Relaxed structures from a DFT study of the aqueous cleavage of the Ga-As bond of Ga(OH)2(H2O)-AsH2 (a cluster model of GaAs) by HF; 2 further explicit waters

They can include metastable forms and fragments. Learned potentials proposed many of the starting structures.

The reactants' complex (1 As, 1 F, 1 Ga, 11 H and 5 O atoms, singlet), relaxed in B3LYP-D4 in a continuum of water:
19
pbc="F F F"
O -0.547 -0.159 1.888
Ga -0.205 -1.247 0.348
O -1.495 -0.604 -0.829
O -1.15 1.684 -2.185
As 0.17 -3.598 0.779
F -0.217 2.167 1.835
O 0.977 2.192 -0.56
O 1.403 -0.327 -0.407
H -0.37 1.057 1.869
H -1.821 -1.303 -1.414
H 0.558 2.328 0.323
H -1.936 2.233 -2.042
H 1.46 -3.301 1.539
H 0.907 -3.778 -0.546
H 1.305 0.699 -0.472
H 0.212 2.154 -1.189
H -0.15 -0.518 2.697
H -1.331 0.832 -1.699
H 2.231 -0.513 0.066

The products' complex (1 As, 1 F, 1 Ga, 11 H and 5 O atoms, singlet), relaxed in B3LYP-D4 in a continuum of water:
19
pbc="F F F"
O -0.563 -2.465 -1.115
Ga 0.178 -1.278 0.057
O 0.307 -1.814 1.807
O -0.895 0.349 0.024
As -0.69 0.662 -3.317
F 1.833 -0.692 -0.43
O 0.734 0.274 3.467
O -0.025 2.12 1.661
H -0.702 -2.053 -1.982
H -0.455 -2.343 2.09
H -0.977 0.697 -0.894
H -0.55 1.106 0.629
H 0.654 1.036 -3.925
H -1.503 1.287 -4.441
H 0.749 2.589 1.312
H -0.703 -0.731 -3.93
H 1.671 0.266 3.716
H 0.607 -0.531 2.897
H 0.329 1.519 2.375

An intermediate (1 As, 1 F, 1 Ga, 11 H and 5 O atoms, singlet), relaxed in B3LYP-D4 in a continuum of water:
19
pbc="F F F"
O -1.542 1.235 -0.028
Ga -1.382 -0.606 0.189
O 0.077 -0.992 -1.11
O 0.55 2.713 -0.825
As -3.236 -2.155 0.064
F -0.388 -0.705 1.763
O 2.119 0.491 -0.732
O 2.204 -0.034 1.965
H -2.352 1.472 -0.504
H 0.939 -0.43 -0.983
H 2.711 -0.823 2.212
H 0.713 3.382 -0.143
H -2.297 -3.332 -0.19
H -3.419 -1.883 -1.427
H 1.263 -0.324 1.957
H 0.338 -1.926 -1.158
H -0.254 2.21 -0.514
H 1.667 1.373 -0.765
H 2.289 0.334 0.229

An intermediate (1 As, 1 F, 1 Ga, 11 H and 5 O atoms, singlet), relaxed in B3LYP-D4 in a continuum of water:
19
pbc="F F F"
O 0.625 0.113 -1.888
Ga 0.933 -0.45 -0.157
O -0.368 -0.481 1.174
O 1.508 1.46 0.318
As 0.403 -3.115 -0.83
F 2.599 -1.053 0.338
O -2.274 1.364 0.773
O -0.452 3.137 -0.146
H 0.273 -0.6 -2.439
H -0.765 -1.359 1.271
H 1.793 1.565 1.24
H 0.79 2.154 0.16
H 1.266 -3.787 -1.873
H -0.942 -3.522 -1.389
H -0.429 3.937 0.401
H 0.509 -4.182 0.236
H -2.666 1.582 1.633
H -1.604 0.649 0.963
H -1.2 2.588 0.213
